First-principles data

Pb2K2AsSb in P3m1, #156, germanium-for-antimony substitution, 1 out of 4 by DFT (r2SCAN) → substitutional energy 1.2 eV
L12 TiPt3 in Pm-3m, Pb substituting for Pt, 1 in 24 by hybrid DFT (HSE06) → substitutional energy 3.8 eV
wurtzite-stannite HgCu2GeS4, tin-for-germanium substitution, 1 out of 4 by DFT (r2SCAN) → substitutional energy 0.0 eV
intermetallic MgMnAu2 in P4/mmm, #123, vanadium-for-manganese substitution, 1 out of 8 by PET-OMat-S (machine-learned potential) → substitutional energy 0.4 eV
cesium manganese hydride Cs3MnH5 in I4/mcm, #140, barium-for-cesium substitution (8-fold site), 1 out of 12 by DFT (r2SCAN) → substitutional energy -0.2 eV
manganese nickel nitride MnNiN2 in I-42d, #122, copper-for-nickel substitution, 1 out of 8 by DFT (LDA) (remark: doubtful: it includes the strain energy of another functional's geometry) → substitutional energy 0.7 eV
Mo4W2C5Si in P3m1, #156, gallium-for-silicon substitution, 1 out of 4 by PET-OMat-S (machine-learned potential) → substitutional energy 0.3 eV
CdZnSSe in P-4m2, P substituting for S, 1 in 8 by DFT (r2SCAN) → substitutional energy 2.4 eV
Li2Ba2SbBi in P-6m2, #187, arsenic-for-bismuth substitution, 1 out of 4 by r²SCAN+D3(BJ)+SOC → substitutional energy -0.4 eV
Cu2Al3 in P-3m1, V substituting for Al (11-fold site), 1 in 18 by optB86b-vdW (remark: doubtful: it includes the strain energy of another functional's geometry) → substitutional energy 0.8 eV
full-Heusler GaMnCo2, copper-for-manganese substitution, 1 out of 8 by MACE-MPA-0 (machine-learned potential) → substitutional energy 0.9 eV
Pb7S3Se3Te in P1, #1, gallium-for-lead substitution (site 2 of 7), 1 out of 14 by MACE-MPA-0 (machine-learned potential) → substitutional energy 0.5 eV
hafnium tantalum carbide HfTa3C4 in I4/mmm, #139, vanadium-for-tantalum substitution (site 1 of 2), 1 out of 12 by DFT (LDA) (remark: doubtful: it includes the strain energy of another functional's geometry) → substitutional energy 0.8 eV
intermetallic Sr2Rh3PtGa4 in P-4m2, #115, tin-for-gallium substitution (site 2 of 3), 1 out of 16 by r²SCAN+SOC (remark: doubtful: it includes the strain energy of another functional's geometry) → substitutional energy 0.3 eV
Cu3SbSe4 in I-42m, As substituting for Sb, 1 in 4 by DFT (PBEsol) → substitutional energy 0.3 eV
intermetallic Ti3Sn in Pm-3m, #221, gold-for-tin substitution, 1 out of 8 by hybrid DFT (HSE06) → substitutional energy 0.4 eV
zirconium titanium niobium nitride ZrTi5NbN7 in Cm, #8, oxygen-for-nitrogen substitution (site 1 of 7), 1 out of 21 by DFT (r2SCAN) → substitutional energy -1.8 eV
PbFCl-type europium oxide chloride in P4/nmm, #129, hydrogen-for-oxygen substitution, 1 out of 8 by hybrid DFT (HSE06) (remark: doubtful: the run may have ended in a false, metastable or unconverged electronic or spin state) → substitutional energy 3.3 eV
intermetallic Ru2PtGa3 in P4/mmm, #123, manganese-for-ruthenium substitution, 1 out of 8 by DFT (r2SCAN) → substitutional energy 0.3 eV
4H-niobium(IV) selenide in P-6m2, #187, aluminum-for-niobium substitution (site 3 of 3), 1 out of 12 by r²SCAN+D3(BJ) → substitutional energy 2.3 eV
nickel tin germanide Ni5SnGe in P4/mmm, #123, silicon-for-germanium substitution, 1 out of 4 by DFT (r2SCAN) → substitutional energy -0.8 eV
titanium tantalum carbide Ti3TaC2 in R-3m, #166, germanium-for-carbon substitution (next to 6 Ti), 1 out of 8 by DFT (r2SCAN) → substitutional energy 3.7 eV
hafnium silicide Hf5Si3 in P63/mcm, #193, gadolinium-for-hafnium substitution (8-fold site), 1 out of 20 by PET-OMat-S (machine-learned potential) → substitutional energy 1.3 eV
intermetallic Sc4ZrAg3 in P4/mmm, #123, gold-for-silver substitution (14-fold site), 1 out of 12 by DFT (r2SCAN) → substitutional energy -1.3 eV